First-principles data

mBJ predicts that 2H-CuInO2 (P6_3/mmc) (+3% uniaxial strain along [0001], other dimensions held) has a mean electron mass of 0.56 m_e. optB88-vdW gives HgZn3S3Se (P3m1) (+3% uniaxial strain along [1-100]) a mean electron mass of 0.12 m_e. DFT-PBE gives HfZrTi2O8 (C222) (+4.5% biaxial strain in the (001) plane) (remark: doubtful) a mean electron mass of 0.95 m_e. AM05 predicts that Al3As2Sb (I-4m2) (remark: doubtful) has a mean electron mass of 0.13 m_e. PBE+D3(BJ) predicts that ScB6N7 (Fmm2) has a mean electron mass of 0.72 m_e. GFN1-xTB (tight binding) predicts that SnSi7C8 (P3m1) (-1.2% biaxial strain in the (0001) plane) has a mean electron mass of 0.78 m_e. PBE+D3(BJ) gives HfZrSi2O8 (Pmm2) (on the lattice of HfZrTi2O8) a mean electron mass of 0.30 m_e. GFN1-xTB (tight binding) gives Mo3WS8 (Imm2) (remark: doubtful: it relaxed to a cell whose proportions differ from the given one's by over 8%) a mean electron mass of 0.83 m_e. DFT-PBE gives Mg2CdZn5Se8 (R3m) a mean electron mass of 0.10 m_e. vdW-DF-C09 gives Sn3GeO8 (Immm) (+0.5% biaxial strain in the (100) plane) a mean electron mass of 0.17 m_e. DFT-PBE predicts that Li8BaSrB4O12 (Cmmm) has a mean electron mass of 0.61 m_e. vdW-DF-C09 gives MgCdZnO3 (P21) (+3% biaxial strain in the (001) plane) a mean electron mass of 0.20 m_e. DFT-r2SCAN gives a free-standing 2D crystal of MoS2 (+1.2% biaxial strain in its plane) a mean electron mass of 0.40 m_e. DFT-PBEsol gives a free-standing 2D crystal of ScGe2SbS5 (+1.5% biaxial strain in its plane) a mean electron mass of 2.03 m_e. DFT (LDA) predicts that AlF3 (Pm-3m) (+2% biaxial strain in the (001) plane) has a mean electron mass of 0.55 m_e. DFT-r2SCAN predicts that GeSi4C5 (R3m) has a mean electron mass of 0.30 m_e. DFT-PBE predicts that Y2HfZrO7 (Cm) has a mean electron mass of 0.50 m_e. rev-vdW-DF2 predicts that BiMnS3 (C2/m) (+1.5% biaxial strain in the (010) plane) has a mean electron mass of 0.59 m_e. DFT-r2SCAN predicts that KAlGeO4 (P31c) has a mean electron mass of 0.47 m_e. r²SCAN+D3(BJ) predicts that Hf2ZrTiO8 (C222) (+1.2% biaxial strain in the (001) plane) has a mean electron mass of 0.99 m_e. DFT-PBE predicts that TiGe3O8 (C2/m) (+2% biaxial strain in the (010) plane) has a mean electron mass of 1.20 m_e. optB88-vdW predicts that Sc2AlGaO6 (Cm) (+2.4% biaxial strain in the (010) plane, other dimensions held) has a mean electron mass of 0.52 m_e. AM05 gives K2TaNbO6 (P4/mmm) (+3.6% shear strain between [100] and [001]) (remark: doubtful) a mean electron mass of 0.40 m_e. RPBE gives SrAl2ZrO6 (Imm2) (+1.6% biaxial strain in the (001) plane, other dimensions held) a mean electron mass of 1.30 m_e. PBE+D4 predicts that In2TeSe (Cm) (-1.6% uniaxial strain along [100]) (remark: doubtful: the gap is so narrow that the bands may be inverted) has a mean electron mass of 0.06 m_e. DFT (LDA) gives NaCrSe2 (R-3m) (-0.75% uniaxial strain along [1-100]) (remark: doubtful) a mean electron mass of 0.33 m_e. DFT-PBEsol predicts that Zn3As2S2Cl8 (C2/m) has a mean electron mass of 1.62 m_e. DFT-PBE gives KAlTi2O6 (P4/mmm) a mean electron mass of 0.41 m_e. AM05 predicts that InAlO3 (R3m) (-3% biaxial strain in the (11-20) plane, other dimensions held) has a mean electron mass of 0.29 m_e. DFT-r2SCAN gives defect chalcopyrite ZnAl2Se4 (-3% uniaxial strain along [001]) a mean electron mass of 0.23 m_e. rSCAN predicts that Sn3SiO8 (Immm) (+2.25% biaxial strain in the (001) plane) has a mean electron mass of 0.22 m_e. DFT-PBE gives InGa2AlO6 (Cm) (-1.6% biaxial strain in the (001) plane) a mean electron mass of 0.27 m_e.